Simulation summary

DFT-PBEsol predicts that the band of the wag of NH2 bonded to Hf and Si (the 2nd highest in wavenumber of 3 such; one mode per cell) at the reacting site after the step N-H* + HfCl4 → N-HfCl3* + HCl on β-Si3N4(0001) with 6.0 NH2 and 6.0 NH per nm² (1.5 nm² cell) (remark: such values missed their lab check in r2SCAN+rVV10; the product may have lower forms) has a harmonic frequency of 881 cm-1.
RPBE//r2SCAN+rVV10 predicts that the reaction Zr(OiPr)3* + F* + iPrOH(g) → Zr(OiPr)4* + HF(g) at a top Zr atom (originally bonded to 6 F; already out on the surface, 6.4 Å from its lattice site) on fluorinated monoclinic ZrO2(-111), with 18.0 F per nm² (in a rebuilt form of the surface, 1.33 nm² cell) (remark: not checked against measurements; includes a rearrangement of the surface; the surface has many rebuilt forms, and lower ones may exist; the surface is metastable, as it has a lower form) has a ΔE$_{rxn}$ for the ligand-uptake step of 0.92 eV.
HSE06 (partly with r2SCAN force constants) + T-matrix and Boltzmann transport predicts that carbon at an interstitial site in InP (+2 charge state, 1 × 10²⁰ defects per cm³, excluding phonon scattering by free carriers) (remark: the same calculation in r2SCAN missed its lab check on dopants that give free carriers; the defect's scattering is probably a little low; from a small supercell, whose images affect the defect strongly) has a LTC at room temperature with a 20 nm boundary MFP of 3.31 W m⁻¹ K⁻¹, a LTC at room temperature with a 100 nm boundary MFP of 5.98 W m⁻¹ K⁻¹ and a LTC at room temperature with a 1000 nm boundary MFP of 9.27 W m⁻¹ K⁻¹.
r2SCAN+rVV10 predicts that a Sn adatom on Cu(110) has a d$_{min}$(adatom–Cu) at the lowest-energy adsorption site of 2.63 Å, a vertical distance above the outermost atom of the clean surface, at the minimum-energy site of 1.45 Å, a QTAIM (Bader) charge at the minimum-energy site of 0.23 e and a size of the adatom's Hirshfeld spin moment at its lowest-energy binding site of 0.00 Bohr magnetons.
PBEsol on r2SCAN+rVV10 geometries predicts that the short-circuited Ir/o-Hf$_{0.5}$Zr$_{0.5}$O$_2$/Ir heterostructure (polar Pca2_1 phase, all layers (111)-oriented) (6 cation planes thick, ordered alloy, fcc Ir strained to fit the film, abrupt single-domain model, polarization counted from cubic fluorite, with 1/2 O removed for each outermost cation at its top interface, polarized toward the top interface) (remark: the same calculation in HSE06 missed its lab check) has an electron injection barrier at the electrode from which the polarization points away of 1.78 eV, an electron barrier height for polarization directed toward the interface of 1.69 eV, a p-type SBH (polarization away from the interface) of 2.23 eV and a p-type SBH (polarization into the interface) of 2.32 eV.
HSE06 ΔSCF on r2SCAN+rVV10 geometries gives a surface Zn atom (bonded to 4 O; 1.3 Å below the adsorbate-free surface's top heavy atom; one of 3 alike) beside the adsorbed product of the step O-H* + InEt3 → O-InEt2* + C2H6 on hydroxylated wurtzite ZnO(0001) surface with 5.6 OH per nm² in bridge sites (adsorbed at an areal density of 0.92/nm²) (remark: its lab check passed, but had no case like this; the slab has an unscreened polarization field; the slab's own field lowers the top's lines by roughly 0.2 eV against the substrate's; the product may have lower forms) a ΔBE(Zn 2p3/2) vs. the substrate peak of 0.66 eV.
DFT-r2SCAN gives P-4m2 GaAlAs$_2$ with 3.4×10²⁰ Si atoms/cm³ occupying 3.12% of the Ga positions (neutral dopants arranged periodically in an ordered alloy, fixed undoped r2SCAN cell, without spin-orbit interaction) (remark: not checked against measurements) an energy of the zone-centre electron valley measured from the conduction-band edge, without doping of 0.074 eV, a doping shift ΔE$_Γ$ − ΔE$_c$ of the CB valley at Γ relative to the band edge of 0.002 eV, a Γ→M conduction valley energy at fraction 0.94 relative to the conduction band edge (undoped host) of 0.304 eV and a change on doping in the energy of the conduction valley at 0.94 of the way from Γ to M relative to the band edge of 0.021 eV.
optB86b-vdW on r2SCAN geometries predicts that chromium at the tantalum position in Ta$_2$N [P$\bar{3}$1m, #162] has an atomic magnetic moment of chromium of 1.61 Bohr magnetons.
r2SCAN ΔSCF on r2SCAN+rVV10 geometries predicts that an In atom (in C2H6In; bonded to 2 C, and to 3 W of the surface) of the adsorbed product of the step InMe3 → InMe2* + Me* on W(110) surface with a 1/2 ML (2×1) oxygen overlayer in threefold sites (adsorbed at an areal density of 0.88/nm²) (remark: not checked against measurements; the product may have lower forms) has a work-function-corrected In 3d5/2 core-level shift relative to In bonded to 3 C in gaseous InMe3 (adsorbate-free surface Φ added) of -1.37 eV, an initial-state part of the In 3d5/2 shift (relative to In bonded to 3 C in gaseous InMe3, after adding the adsorbate-free surface's work function) of 1.36 eV and a final-state (screening) part of the In 3d5/2 shift (relative to In bonded to 3 C in gaseous InMe3, after adding the adsorbate-free surface's work function) of -2.73 eV.
PBEsol on r2SCAN+rVV10 geometries predicts that an isolated slab with 3 metal-atom layers built from bulk ferroelectric Pca21 HfO$_2$ in the (111) orientation (bulk P along [001], 4 surface oxygen per face per 45 Å² cell replaced, each by 2 fluorine atoms) (remark: not checked against measurements) has a bulk energy of the parent phase with respect to monoclinic P21/c bulk of 60.0 meV per cation.
HSE06 ΔSCF on r2SCAN geometries gives an O atom (of a hydroxyl; neighbours Ga at 1.88 Å (which has 5 O), Zn at 2.12 Å (4 O); H at 0.970 Å; 0.97 Å from the defect) at interstitial H (charge +1; as a hydroxyl; nearest metals Ga at 2.4 Å, Zn at 2.7 Å, Ga at 2.8 Å, Zn at 2.8 Å and Ga at 3.4 Å) in amorphous Ga-Zn oxide (Ga:Zn = 1:1) (remark: a learned potential made the glass; without the cell's charged background, about 0.2 eV higher per unit of positive charge) an oxygen 1s core-level binding energy minus its mean value in the film without defects of 1.74 eV.
TASK on r2SCAN geometries gives Ge (Fd-3m) with Ti on 3.12% of the Ge sites (1.4×10²¹ cm⁻³) (periodic array of neutral dopants, at the undoped r2SCAN lattice, no spin-orbit coupling, conduction band edge taken at L) (remark: not checked against measurements) a valence band edge shift due to doping (lowest split component) of -0.298 eV, a SW of the lowest VBM sublevel of 79 %, a change in energy with doping of the next-to-lowest level arising from valence band edge splitting of 2.111 eV and a spectral weight carried by the second-lowest component of the split valence band maximum of 12 %.